Simulation summary

## AgIn₂AsS₂ (I4̄m2), (001) face
r²SCAN results
E_vac − E_VBM: 5.5 eV

## MgBeSn₂As₄ (I4̄2m), (102) face
r²SCAN+rVV10 results
E_vac − E_VBM: 5.3 eV

## MgHf(SO4)3 (R3c), (11-20) surface
r²SCAN results
E_vac − E_VBM: 7.8 eV

## Y₃RuO₇ (C222₁), (011) face
r²SCAN results
E_vac − E_VBM: 5.5 eV